AgCu₂ in I4/mmm was studied in optB88-vdW, where its volume equals 14 Å³ per atom.

Mg2NbAg3 in P4/mmm was studied in PBEsol, where its resistivity times mean free path, ρλ (along c) equals 18.20 10⁻¹⁶ Ω m².

Within r2SCAN, Ag₂HgHfSTe₃ in Cm is found to have a calculated band gap of 0.4 eV.

Within PBEsol, FeLa₂TiO₆ in P2₁/c is found to have a density of states within about 0.4 eV of the Fermi level of 0.308 states/eV per atom, a spin polarisation near the Fermi level of -99.12 % and a largest spin moment on one atom of 3.459 μB.

Within r2SCAN+D3(BJ), 3R-NbS₂ is found to have a density of states within about 0.2 eV of the Fermi level of 0.924 states/eV per atom and a mean Fermi velocity of 2.185 10⁵ m/s.

Within PBEsol+SOC, GaAl2PAs2 in I-4m2 (remark: doubtful) is found to have a mean electron mass of 0.33 electron masses.

Within r2SCAN, BaCa₂ZnO₄ in Cmmm is found to have a density of 5.017 g/cm³, a mean distance to the nearest neighbour of 2.349 Å, a lattice constant a of 6.822 Å, a lattice constant b of 9.981 Å, a lattice constant c of 3.372 Å and a mean distance from Ca to its 6 nearest neighbours of 2.437 Å.

Within HSE06+BSE, TlSb2O4Br in P4/mmm is found to have a median energy of the optical transitions of 5.212 eV.

NbAl in P2₁3 was studied in r2SCAN, where its density of states within about 0.2 eV of the Fermi level equals 0.777 states/eV per atom.

Within rVV10, OF₂ in I4₁/amd (P = 1 GPa) is found to have a volume of 14 Å³ per atom.

Within r2SCAN, K₂CaH₃F in Immm (+1% biaxial (001) strain at constant perpendicular cell length) (remark: without LO-TO splitting) is found to have a top optical phonon of 1234 cm⁻¹.

NaLiAgBi in F4̄3m (fixed NaLiAgSb cell) was studied in PBEsol (remark: without LO-TO splitting), where its top optical phonon equals 273 cm⁻¹.